{"compound": "H in an interstitial site of the Σ3 (111)[1-10] symmetric tilt boundary of CsCl-type NiAl", "system": "segregant areal density 1.76 nm^-2", "method": "DFT-r2SCAN", "remark": "not checked against measurements", "segregation energy from the same sort of site in bulk NiAl (negative if bound) (most stable site) [eV]": -0.66}